Crystal	Symmetry	Functional	Remark	Result
Pt5Cu2Ge	Cmmm	r²SCAN	-	bulk modulus 225 GPa
InSnO2	R-3m	r²SCAN	-	volume 15.8 Å³ per atom
SnSe5	C2/m	r²SCAN's bands fitted to HSE06's (with spin-orbit coupling)	-	band gap of the bands used, in HSE06 with spin-orbit coupling 1.07 eV
V3InN	Pm-3m	r²SCAN	-	volume 13.5 Å³ per atom
RbZn4P3	P4/mmm	r²SCAN+rVV10	-	bulk modulus 46 GPa
Ga3AlO6	P-1	r²SCAN	-	shear modulus 88 GPa; Young's modulus 228 GPa
PbTaSe2	P-6m2	r²SCAN, for the best-conducting or the mean polarisation	above a zero of ε1 at 1.45 eV that is too damped to count	energy of the lowest plasmon for the best-conducting or the mean polarisation 17.95 eV
CaMnSi2O6	C2/c	r²SCAN+U	-	calculated band gap 3.69 eV